DFT results

- wurtzite GaN (P63mc), sulfur–lithium complex (S_{N}–Li_{Ga}), charge +1, spin 1, about Cs symmetry, nucleus: Ga with 4 N at 1.94 to 1.95 Å, 3.53 Å from the atom with the most spin, mean of 2 alike: HSE06 (remark: the isotropic part lacks core polarization) ⁶⁹Ga isotropic hyperfine coupling -5.21 MHz, ⁶⁹Ga anisotropic hyperfine parameter b (A∥ = a + 2b) 0.26 MHz